* gas-phase dissociative electron attachment e⁻ + Mo(EtCp)(NO) → Mo(EtCp)⁻ + NO: r2SCAN-D4//ωB97X-D3(BJ) (remark: not checked against measurements; a ground state's spin is unsure) E_th (thermochemical, 0 K) 2.80 eV
* gas-phase formation of the bare Co⁺ ion via e⁻ + Co(SiH3) → Co⁺ + SiH3 + 2e⁻: r2SCAN-D4//ωB97X-D3(BJ) (remark: not checked against measurements) E_th (thermochemical, 0 K) 10.38 eV
* the gas-phase ion-pair formation e⁻ + FeBr2(CO) → FeBr(CO)⁺ + Br⁻ + e⁻: CCSD(T)//ωB97X-D3(BJ) (remark: not checked against measurements) E_th (thermochemical, 0 K) 7.84 eV
* gas-phase electron–AsHF collision process yielding the AsH⁺ fragment ion, a neutral F atom and 2 free electrons: r2SCAN-D4//ωB97X-D3(BJ) (remark: not checked against measurements) E_th (thermochemical, 0 K) 14.03 eV
* the gas-phase dissociative electron attachment e⁻ + ZrCl2(OH) → ZrCl(OH)⁻ + Cl: PBE0-D3(BJ)//ωB97X-D3(BJ) (remark: not checked against measurements) E_th (thermochemical, 0 K) 4.46 eV
* gas-phase reaction e + IrCl3Br → IrCl3 + Br⁺ + 2e: B2GP-PLYP-D3(BJ)//ωB97X-D3(BJ) (remark: not checked against measurements; includes a large, rough spin-orbit shift; a ground state's spin is unsure) E_th (thermochemical, 0 K) 13.50 eV
* gas-phase OH⁺ formation via e⁻ + InF(OH) → InF + OH⁺ + 2e⁻: ωB97M-V//ωB97X-D3(BJ) (remark: not checked against measurements) E_th (thermochemical, 0 K) 14.46 eV
* gas-phase dissociative electron attachment e⁻ + InMe(NMe2) → In(NMe2)⁻ + CH3: PBE0-D3(BJ)//ωB97X-D3(BJ) (remark: not checked against measurements) E_th (thermochemical, 0 K) 0.58 eV
* gas-phase dissociative electron attachment e⁻ + Fe(allyl)2 → Fe(allyl) + allyl⁻: B2GP-PLYP-D3(BJ)//ωB97X-D3(BJ) (remark: not checked against measurements; a ground state's spin is unsure) E_th (thermochemical, 0 K) 2.98 eV
* gas-phase dissociative electron attachment e⁻ + GeMeF → GeF⁻ + CH3: B2GP-PLYP-D3(BJ)//ωB97X-D3(BJ) (remark: not checked against measurements) E_th (thermochemical, 0 K) 1.81 eV
* the gas-phase dissociative ionization e⁻ + Hf(OMe)4(OH2) → Hf(OMe)4 + H2O⁺ + 2 e⁻: B2GP-PLYP-D3(BJ)//ωB97X-D3(BJ) (remark: not checked against measurements) E_th (thermochemical, 0 K) 12.89 eV
* gas-phase dissociative ionization e⁻ + Et2O → CH3CHOCH2CH3⁺ + H + 2 e⁻, parent molecule: diethyl ether: ωB97M-V//ωB97X-D3(BJ) E_th (thermochemical, 0 K) 10.05 eV